First-principles data

copper thiochromite in P2/m by revPBE (remark: doubtful: it includes the strain energy of another functional's geometry) => energy relative to the Fd-3m structure 108.8 meV/atom
Ag₂Mg in P6₃/mmc by DFT-PBEsol => energy relative to the Fd-3m structure 0.20 meV/atom